Task: estimate the r2SCAN result for the neutral N self-interstitial in Hf2InN in R3m (28-atom supercell).
Answer: electronic density of states near the Fermi level (within about 0.4 eV) 0.364 states/eV per atom